| Compound | System | Theory | Remark | Work function of the uncoated surface [eV] |
|---|---|---|---|---|
| bare Ag(111) | ordered monolayer of the carboxylic acid C11H5F17O2 (R-COOH → RCOO* + ½ H2, R = 1H,1H,2H,2H-perfluorodecyl), 2.78 molecules per nm², 1 per cell | optB88-vdW on rev-vdW-DF2 geometries | not checked against measurements; noisy by about 0.05 eV | 4.79 |
| adsorbate-free Rh(111) surface | ordered monolayer of the sulfonic acid C4H10O3S (R-SO3H → RSO3* + ½ H2, R = butyl), 4.02 molecules per nm², 1 per cell | optB88-vdW on rev-vdW-DF2 geometries | not checked against measurements; noisy by about 0.05 eV | 5.45 |
| adsorbate-free Nb(110) surface | ordered monolayer of the carboxylic acid C11H5F17O2 (R-COOH → RCOO* + ½ H2, R = 1H,1H,2H,2H-perfluorodecyl), 2.61 molecules per nm², 1 per cell | rev-vdW-DF2 | not checked against measurements | 4.71 |
| adsorbate-free Ir(111) surface | ordered monolayer of the carboxylic acid C13H26O2 (R-COOH → RCOO* + ½ H2, R = dodecyl), 5.24 molecules per nm², 1 per cell | rev-vdW-DF2 | not checked against measurements | 5.79 |
| adsorbate-free Al(111) surface | ordered monolayer of C6H6O (R-OH → RO* + ½ H2, R = phenyl), 3.63 molecules per nm², 1 per cell | rev-vdW-DF2 | not checked against measurements | 4.25 |
| uncoated RuO$_{2}$(110) substrate | ordered monolayer of C6H6O (R-OH → RO* + H*, R = phenyl, H* on a surface anion), 2.55 molecules per nm², 1 per cell | optB88-vdW on rev-vdW-DF2 geometries | not checked against measurements; r2SCAN+rVV10's magnetism here may be an artefact; noisy by about 0.05 eV | 5.75 |
| bare Pt(111) | ordered monolayer of the carboxylic acid C5H10O2 (R-COOH → RCOO* + ½ H2, R = butyl), 3.75 molecules per nm², 1 per cell | optB88-vdW on rev-vdW-DF2 geometries | not checked against measurements; noisy by about 0.05 eV | 6.00 |
| uncoated ZrN(100) substrate | ordered monolayer of the phosphonic acid C6H7O3P (R-PO(OH)2 → RPO3H* + ½ H2, R = phenyl), 3.18 molecules per nm², 1 per cell | optB88-vdW on rev-vdW-DF2 geometries | not checked against measurements; noisy by about 0.05 eV | 2.70 |